Computed values

MgNiFeGaO5 (Cm) by r²SCAN+U → net magnetization 0.22 μB/atom
Sn3Mn5Zr2 (Pmm2) by DFT-r2SCAN → mean atomic volume 20.4 Å3/atom